Simulation summary

Q: What does DFT (PBEsol) give for a (001)-oriented IrHf₂ surface in I4/mmm (20.8 Å thick)?
A: The surface energy is 2.23 J/m².